Formula & Space group & System & Method & Hole eff. mass (directional harmonic avg.) [m0] & Largest local spin magnetic moment μ$_{spin}$ [μB] \\
\hline
rhombohedral MnC2O6 & No. 148 & freestanding sheet, 2 layers thick & HSE & 1.813 & 2.820 \\